Calculated properties

Compound  Symmetry  System  Method  Surface energy σ [J/m²]
CdAl2  Immm  (100) surface, 13.0 Å film  MACE-MPA-0 (machine-learned potential)  0.6